Simulation summary

DFT-r2SCAN run on intergranular diffusion of S in fcc Cu along the (321)[1̄11] symmetric tilt CSL boundary (Σ7) (remark: this method missed its lab check) finished: activation energy Q for diffusion parallel to [1̄11], incl. any defect formation = 1.24 eV, activation energy Q for diffusion parallel to [14̄5], incl. any defect formation = 1.24 eV